Calculated properties

Within vdW-DF-cx, Nb7Si (I4/mmm) is found to have a DOS within ~0.2 eV of E_F of 1.086 states/eV per atom. Within GGA-PBEsol, K2TiPoO6 (Fm-3m) is found to have a V/N of 12.8 Å³/atom. FePtSi (P63/mmc) (lattice fixed to that of FeNiSi) was studied in DFT-LDA, where its net spin moment equals 0.00 μB per atom. HfSHCl (R3m) was studied in rVV10, where its elastic tensor component C13 equals 10.08 GPa, its elastic tensor component C33 equals 46.04 GPa, its elastic tensor component C44 equals 8.61 GPa and its ν (Hill average) equals 0.265. Within BEEF-vdW, Co3Au3Sn2 (Pm) is found to have a calculated band gap E_g of 0.00 eV. SiCl4 (I-43m) was studied in r²SCAN+D3(BJ), where its elastic tensor component C11 equals 3.72 GPa, its elastic tensor component C12 equals 4.91 GPa and its elastic tensor component C44 equals 5.14 GPa. Within v2-sregTM, Y2ZrIr3 (P4/mmm) (-1% biaxial strain in the (001) plane) (remark: doubtful) is found to have a DOS within ~0.2 eV of E_F of 0.414 states/eV per atom. Within r²SCAN, CrTiSiC3 (P3m1) is found to have an elastic tensor component C13 of 106.7 GPa, an elastic tensor component C33 of 325.3 GPa, an elastic tensor component C44 of 9.39 GPa, a highest spin moment of any atom of 1.857 μ_B and a ν (Hill average) of 0.390. ZrTaCoNi3 (Cc) was studied in EAM (force field), where its V/N equals 13.1 Å³/atom. Within r²SCAN, LaFeSi (P4/nmm) (-1.5% (100) biaxial strain) is found to have a DOS within ~0.2 eV of E_F of 0.898 states/eV per atom, a strain-induced change in total energy of 3.391 meV per atom and a ⟨σ_∥⟩ (tension positive) of -1.908 GPa. Rh3PtCu4 (P2/m) was studied in BLYP, where its DOS within ~0.2 eV of E_F equals 0.872 states/eV per atom. Cu6SnTeS8 (F-43m) was studied in HSE, where its calculated band gap E_g equals 0.00 eV. Within DD-r²SCANH, C6H4Br2O2S (Pc) (+2% (001) biaxial strain) is found to have a calculated band gap E_g of 5.65 eV. GaB2 (P6/mmm) was studied in DFT-LDA, where its DOS within ~0.2 eV of E_F equals 0.152 states/eV per atom and its average v_F equals 16.00 10⁵ m/s. K2CaPbBr6 (Fm-3m) was studied in r²SCAN, where its hole conductivity effective mass (directional harmonic mean) equals 1.120 mₑ and its median ħω of optical transitions equals 7.476 eV. Within GGA-PBEsol, Cs2IrCl4IBr (I4mm) is found to have a V/N of 30.9 Å³/atom. Within GGA-PBEsol, NaZrPO5 (C2/c) is found to have a V/N of 12.8 Å³/atom. Within r²SCAN0, CsCaBiBr6 (P-31m) is found to have a calculated band gap E_g of 2.76 eV. C12H16Cl2CuN4O2 (P-1) was studied in r²SCAN (remark: doubtful: it includes the strain energy of another functional's geometry), where its enthalpy of formation equals -0.23 eV/atom. Ir3Co (I4/mmm) (uniaxially strained by +2% along [001]) was studied in DFT-LDA, where its net spin moment equals 0.00 μB per atom. TlInAl2Po4 (P4/mcc) was studied in r²SCAN (remark: doubtful: the gap is so narrow that the bands may be inverted), where its hole conductivity effective mass (directional harmonic mean) equals 0.369 mₑ. Within r²SCAN+rVV10, Sr2CoAuIn4 (Amm2) is found to have an enthalpy of formation of -0.39 eV/atom. Within GGA-PBEsol, Ca3In2O6 (I4/mmm) (remark: without LO-TO splitting) is found to have a highest-frequency Γ mode without LO–TO splitting of 678 cm-1. Within MACE-MPA-0 (machine-learned potential), Fe5Ir (Cmmm) (remark: without LO-TO splitting) is found to have a highest-frequency Γ mode without LO–TO splitting of 256 cm-1.